Calculated properties

According to DFT (r2SCAN), Sc5Th2Zr3C3N7 in Cm has a crystal density of 6.81 g/cc, a formation energy ΔEcp relative to the most competing phases of 105 meV per atom, an atomisation energy per atom of 6.90 eV per atom and a Fermi-level density of states of 0.14 per eV per atom. At the r2SCAN+D4 level, Al2SiS2 in R-3m shows a crystal density of 2.23 g/cc. At the r2SCAN+rVV10 level, B4AsP3 in P-43m shows a crystal density of 3.62 g/cc, a formation energy ΔEcp relative to the most competing phases of 14 meV per atom and an atomisation energy per atom of 5.25 eV per atom. At the r2SCAN+rVV10 level, Li2ZnSnTe4 in I-4 shows a crystal density of 4.75 g/cc, a formation energy ΔEcp relative to the most competing phases of 2 meV per atom and an atomisation energy per atom of 2.95 eV per atom. At the DFT (r2SCAN) level, CaY2Sb3 in Immm shows a crystal density of 5.25 g/cc, a formation energy ΔEcp relative to the most competing phases of 71 meV per atom, an atomisation energy per atom of 4.22 eV per atom and a Fermi-level density of states of 0.47 per eV per atom. At the DFT (r2SCAN) level, Y6TaO12 in R-3 shows a crystal density of 5.85 g/cc, a formation energy ΔEcp relative to the most competing phases of 25 meV per atom, an atomisation energy per atom of 7.17 eV per atom and a Fermi-level density of states of 0.45 per eV per atom. According to r2SCAN+U, KLuCu3Ni3(P2O7)4 in P2 has a crystal density of 4.32 g/cc and a formation energy ΔEcp relative to the most competing phases of 46 meV per atom. According to DFT (r2SCAN), C15b ZrNi5 has a crystal density of 8.70 g/cc, a formation energy ΔEcp relative to the most competing phases of 0 meV per atom, an atomisation energy per atom of 5.13 eV per atom and a Fermi-level density of states of 0.68 per eV per atom. At the r2SCAN+rVV10 level, GdBi23Se30S6 in Cm shows a crystal density of 7.00 g/cc, a formation energy ΔEcp relative to the most competing phases of 94 meV per atom and an atomisation energy per atom of 3.13 eV per atom. At the r2SCAN+rVV10 level, KSr7As3Te3 in R3 shows a crystal density of 4.61 g/cc, a formation energy ΔEcp relative to the most competing phases of -1 meV per atom and an atomisation energy per atom of 3.82 eV per atom. At the DFT (r2SCAN) level, TiTa5Re10N24 in P-1 shows a crystal density of 11.90 g/cc, a formation energy ΔEcp relative to the most competing phases of 26 meV per atom, an atomisation energy per atom of 6.42 eV per atom and a Fermi-level density of states of 0.13 per eV per atom. At the DFT (r2SCAN) level, Na2TiMo3N6 in P63/mcm shows a crystal density of 6.49 g/cc, an atomisation energy per atom of 5.25 eV per atom and a Fermi-level density of states of 0.007 per eV per atom. At the DFT (r2SCAN) level, BaSr3N2Br2 in R-3m shows a crystal density of 4.71 g/cc, a formation energy ΔEcp relative to the most competing phases of 26 meV per atom and an atomisation energy per atom of 3.93 eV per atom. According to DFT (r2SCAN), PtIn in Pm-3m has a crystal density of 14.55 g/cc, a formation energy ΔEcp relative to the most competing phases of 159 meV per atom, an atomisation energy per atom of 4.51 eV per atom and a Fermi-level density of states of 0.32 per eV per atom. At the DFT (r2SCAN) level, Sc4Pb2CN2 in P-3m1 shows a crystal density of 6.73 g/cc, a formation energy ΔEcp relative to the most competing phases of 158 meV per atom, an atomisation energy per atom of 5.46 eV per atom and a Fermi-level density of states of 0.25 per eV per atom. According to r2SCAN+rVV10, SnSe4 in I-42d has a crystal density of 5.01 g/cc, a formation energy ΔEcp relative to the most competing phases of 115 meV per atom and an atomisation energy per atom of 3.01 eV per atom.